- monoclinic ZrO2, Cl_{O}-F_{i} complex, charge -1, spin 1/2, on the O site with 3 Zr at a mean 2.09 Å, about C1 symmetry, nucleus: Zr with 7 O at 2.06 to 2.28 Å, 3.16 Å from the atom with the most spin: PBEsol on HSE06 geometries integrated spin magnetization in the atom's Voronoi volume 0.133 electrons
- β-Si3N4(0001) functionalized with NH2 at 6.0/nm² and NH at 6.0/nm², band of the antisymmetric N-C stretch of CH3 bonded to N (one mode per cell) at the reacting site after the step N-H* + SiMe2(NMe2)2 → N-SiMe2(NMe2)* + HNMe2, A_cell = 1.5 nm²: r2SCAN+rVV10 (remark: such values missed their lab check in r2SCAN+rVV10; the product may have lower forms) harmonic normal-mode frequency 1187 cm-1, harmonic vibrational frequency upon H-to-D isotopic substitution 1179 cm-1
- GaSb (space group F-43m), under a constant hydrostatic tension of 2 GPa, in tension along [100], other stresses relaxed, stress and strain counted from the hydrostatic state: HSE06 on r2SCAN geometries (remark: on a coarse k-mesh that may miss the band edges) band gap at the r2SCAN maximum stress 0.00 eV
- additional lanthanum atom in the amorphous Ru70Ta30 matrix, optimized from starting points in the largest free-volume pockets, avg. over sites: r2SCAN (remark: not checked against measurements; a learned potential made the glass) solution energy referenced to bulk La 1.12 eV, saddle-point energy of the lowest-barrier hop relative to bulk La 3.50 eV
- gas-phase dissociative ionization e⁻ + Hf(OMe)4(PMe3) → Hf(OMe)4⁺ + PMe3 + 2 e⁻: B2GP-PLYP-D3(BJ)//ωB97X-D3(BJ) (remark: not checked against measurements) thermodynamic energy threshold E_thr at 0 K 9.77 eV
- antipolar o-HfO2 (Pbca) with 6.25% Ca cation substitution compensated by 3.12% vacancies on the O sublattice, epitaxially strained to the (111) plane of the polar phase at +2% biaxial strain, in its own lowest-energy orientation, single Hf30Ca2O62 SQS: r2SCAN+rVV10 cell volume per cation 34.08 Å^3, mean in-plane stress (tensile positive) 7.6 GPa
- amorphous mixed oxide of indium, gallium and zinc in the atomic proportions 5:1:6, Zn atom (bonded to 3 O; to 4 O without the defect; 1.67 Å from the defect) at an O vacancy with one H 2.7 Å away (charge -1; as H on metal; the missing O was bonded to 1 In, 1 Ga and 1 Zn; the metals nearest to the vacant site are Ga at 1.6 Å, Zn at 1.7 Å, In at 2.3 Å, Zn at 3.2 Å and Zn at 3.7 Å): HSE06 on r2SCAN geometries (remark: such values missed their lab check; a learned potential made the glass; it may ionize in a larger cell; metals trap two of the electrons, and in HSE06 such forms are almost never as stable as charge +1) ⁶⁷Zn quadrupolar coupling constant C_Q 10.8 MHz
- hydroxylated α-phase Al2O3(0001) at 15.3 bridging OH per nm², reaction O-H* + (O)2GaMe* → (O)3Ga* + CH4 (later ligand exchange; following O-H* + GaMe3 → O-GaMe2* + CH4 and then O-H* + O-GaMe2* → (O)2GaMe* + CH4; the grafted Ga is bonded to two O and one OH of the surface), lateral cell size 1.37 nm²: rev-vdW-DF2//r2SCAN+rVV10 (remark: not checked against measurements) energy of reaction including desorption of the gaseous product 0.49 eV, reaction energy to the adsorbed products, before desorption 0.34 eV, desorption energy of the gas-phase product 0.15 eV
- cleavage of the Ge–O bond by aqueous HF2⁻ in the Ge(OH)3-OGe(OH)3 cluster model of GeO2, explicit solvation by 4 further H2O, 1 mol dm⁻³ etchant, by an associative mechanism: ωB97M-V/C-PCM//B3LYP-D4 (remark: this method missed its lab check; in ωB97M-V/SMD it lies below a neighboring minimum, so is no barrier from that side) relative Gibbs energy of TS2 (hydrogen transfer, 25 °C, separated reactants as zero) -5.9 kJ/mol
- bare Ir(111), reaction RuO4 → RuO3* + O* (dissociative adsorption), 1.02 nm² cell: rev-vdW-DF2//r2SCAN+rVV10 (remark: r2SCAN+rVV10 missed its lab check on barriers; a barrierless path may exist; a lower path may exist) E_a from the adsorbed state 0.39 eV, ΔE_TS with reactants at infinite separation as reference -2.41 eV, reverse barrier 0.36 eV
- intermediate in aqueous H2O2 oxidation of the Si-Si bond of SiH2(SiH3)-SiH3, a silicon cluster model, 2 further explicit waters, etchant at 1 mol/L, multistep oxidation; at this point: with the bond whole: B3LYP-D4/C-PCM length of the Si–Si bond to the leaving group 2.355 Å
- Pt2Al3 (space group P-3m1, No. 164), freestanding [2-1-10]-oriented nanowire, 0.98 nm in diameter,, 20 atoms/cell, cell formula Al12Pt8: r2SCAN fraction of bulk bonds broken in the ideal cut (bond cutoff 3.09 Å) 27 %, proportion of under-coordinated atoms in the unrelaxed, as-cut geometry 80 %
- 4H-SiC, As_{Si}-Ti_{Si} complex, lowest-energy structure taken separately for each charge: HSE06 (remark: not checked against measurements) lowest eigenvalue of the elastic dipole tensor in charge state 0 (positive for lattice expansion) 9.0 eV, intermediate principal elastic dipole component, charge 0 (sign convention: positive = expansive) 14.0 eV, largest principal value of the elastic dipole tensor in charge state 0 (positive for lattice expansion) 16.4 eV
- non-crystalline In-Zn oxide of metal composition In:Zn = 2:1, In atom (neighbours O at 2.05, 2.16, 2.16, 2.19 and 2.25 Å; nearest metal In at 3.02 Å; 2.42 Å from the defect) at an O vacancy (charge +2; the missing O was bonded to 2 In and 2 Zn; nearest metals Zn at 2.0 Å, In at 2.2 Å, Zn at 2.3 Å, In at 2.4 Å and In at 3.6 Å): HSE06 ΔSCF on r2SCAN geometries (remark: not checked against measurements; a learned potential made the glass; includes a lasting rearrangement of the glass; without the cell's charged background, about 0.2 eV higher per unit of positive charge) XPS chemical shift ΔE_b of the In 3d level relative to its mean in the defect-free film 0.45 eV
- non-crystalline In-Ga oxide of metal composition In:Ga = 1:2, O atom (bonded to 1 In and 3 Ga; 3.24 Å from the defect) at an O vacancy (charge 0; the missing O was bonded to 1 In and 2 Ga; nearest metals Ga at 1.2 Å, In at 2.2 Å, Ga at 2.6 Å, Ga at 2.8 Å and Ga at 3.5 Å): r2SCAN (remark: such values missed their lab check; a learned potential made the glass) ¹⁷O QCC (C_Q) 2.13 MHz, electric-field-gradient (EFG) asymmetry η 0.63
- gaseous Cr(CO)4(SMe2), name: tetracarbonyl(dimethyl sulfide)chromium: ωB97X-D3(BJ) zero-point energy 3.073 eV
- gas-phase ligand-exchange reaction SiH2Br2 + BH3 → SiH3Br + BH2Br: ωB97X-D3(BJ) reacting Si-Br bond length in reactant 1 2.20 Å, Si-Br Mayer BO (reacting bond, reactant 1) 1.18, Si Hirshfeld charge (first reactant) 0.30 e, R_B–H (reacting bond in reactant 2) 1.20 Å, BO_Mayer(B–H) of the reacting bond in reactant 2 0.98, Hirshfeld partial charge on the B atom of the second reactant 0.18 e
- first transition state in the aqueous cleavage of the Si-Si bond of SiH(OH)2-SiH3 (a cluster model of silicon) by F⁻ with NH4⁺, 3 further explicit waters, etchant at 1 mol/L, its parts already together, associative path; at this point: Si-F forms: B3LYP-D4/C-PCM length of the Si–Si bond to the leaving group 2.338 Å, imaginary frequency magnitude 55 cm-1, r(Si–F, forming) 2.256 Å, bond angle between the attacking and departing groups 76 degrees
- amorphous-phase Ga2O3, O atom (bonded to 3 Ga; 2.96 Å from the defect) at an O vacancy with one H 3.0 Å away (charge -1; as H on metal; the missing O was bonded to 3 Ga; the metals nearest to the vacant site are Ga at 1.5 Å, Ga at 1.8 Å, Ga at 2.3 Å, Ga at 3.2 Å and Ga at 3.5 Å): LAK on r2SCAN geometries (remark: such values missed their lab check; a learned potential made the glass; metals trap two of the electrons) ¹⁷O QCC (C_Q) 5.57 MHz
- cyclohexa-1,3-diene on Mo(110) bearing 2.9 preadsorbed (CH3)3CN per square nanometre, 1.75 nm² cell, chd: 1,3-cyclohexadiene: rev-vdW-DF2 net adsorbate charge (Bader partitioning of the electron density) -1.07 e, adsorption-induced work function change -0.25 eV, highest unscaled harmonic adsorbate frequency ω_max 2905 cm-1
- nitrided SiO2 on the (0001) and (000-1) faces of 4H-SiC, Si atom (bonded to 3 O at 1.63 to 1.64 Å and 1 Si at 2.56 Å; 1.4 Å from the defect's centre; 4.1 Å into the amorphous SiO2 from the interface at the C face (000-1) of 4H-SiC) at an O vacancy (charge 0; 5.4 Å into the amorphous SiO2 from the interface at the C face (000-1) of 4H-SiC) in a stack: PBEsol ΔSCF on HSE06 geometries (remark: atoms' shifts narrowly missed their lab check; one small model of the interface; the frozen core made Si's shifts 12% too large in test molecules; includes this model's interface dipole) Si 2p XPS chemical shift from the mean binding energy in the defect-free 4H-SiC interior 1.87 eV, Si 2p initial-state shift with respect to the average binding energy in the interior of the 4H-SiC without the defect 0.95 eV, core-hole relaxation contribution to the Si 2p chemical shift vs. the defect-free 4H-SiC interior average 0.92 eV
- fluorine substituting for oxygen in amorphous indium gallium zinc oxide (In:Ga:Zn = 4:2:3), O site, first coordination shell in the undefected structure: 3 In at 2.05, 2.10, 2.11 Å: r2SCAN (remark: a learned potential made the glass; not checked against measurements; one site in one model) Fermi level, counted upwards from the conduction band minimum, at which the ion takes two electrons and parts into a neutral O vacancy and a distant ion (charge +1) 0.70 eV
- gas-phase protolytic ligand exchange between RhCl3 and (CH3)3CNH2 forming Rh((CH3)3CNH)Cl2 and HCl: transition-state theory with Eckart tunneling on r2SCAN-D4//ωB97X-D3(BJ) (remark: the same calculation in ωB97M-V missed its lab check on rates; a ground state's spin is unsure; needs a change of spin, so may be far slower; overstated, as the saddle lies below the reactants; the pair may be trapped as a complex) log10 k_HPL (singlet pathway, T = 100 °C, k in cm³/molecule/s) -10.8, log10 k_HPL (singlet pathway, T = 200 °C, k in cm³/molecule/s) -11.8, log10 k_HPL (singlet pathway, T = 300 °C, k in cm³/molecule/s) -12.3, log10 k_HPL (singlet pathway, T = 400 °C, k in cm³/molecule/s) -12.7
- isolated Al adatom on Pt(111) under 3% biaxial tensile strain: transition-state theory on r2SCAN+rVV10 with PBEsol's prefactor (remark: not checked against measurements; the slab's magnetism may be an artefact; the prefactor is assumed, and may be tenfold off) site-exchange rate per path with a top-layer atom, 25 °C 12 s⁻¹, site-exchange rate per path with a top-layer atom, 100 °C 2600 s⁻¹, site-exchange rate per path with a top-layer atom, 250 °C 1.2e+06 s⁻¹, site-exchange rate per path with a top-layer atom, 400 °C 3.7e+07 s⁻¹